Within PET-MAD-S 1.6 (machine-learned potential), intermetallic Y$_{4}$Au$_{3}$Cd [P4/mmm, no. 123] is found to have a bulk modulus of 77 GPa. Mo$_{2}$ZrN (molybdenum zirconium nitride) [Cmmm, no. 65] was studied in rMS-RPBEl, where its volume equals 15 Å³/atom. Cd$_{4}$SSe$_{2}$Te [P-4m2, no. 115] was studied in r2SCAN+D4, where its formation energy equals -0.7 eV/atom. CoAl3 [P63/mmc] was studied in HSE06 hybrid DFT, where its formation energy equals -0.3 eV/atom. Measurements on CoAl3 (phase not stated) find a formation enthalpy of -36.4 kcal/mol (298 K). Within vdW-DF3-opt2, intermetallic Zn$_{4}$RhNi [I4/mmm, no. 139] is found to have a density of states within about 0.2 eV of the Fermi level of 0.375 states/eV per atom. Within PET-OMAD-S (machine-learned potential), In$_{2}$Al$_{4}$P$_{3}$As$_{3}$ [P3m1, no. 156] (biaxially strained by -1% in the (0001) plane) is found to have an energy relative to the unstrained cell of 2.086 meV/atom and a mean in-plane stress, positive in tension of -1.466 GPa. SrGaB$_{2}$O$_{6}$ [R-3, no. 148] was studied in MACE-MPA-0 (machine-learned potential), where its formation energy equals -2.4 eV/atom. Within DFT (PBEsol), intermetallic MoNi$_{2}$Ru [P4/mmm, no. 123] is found to have a volume of 12 Å³/atom.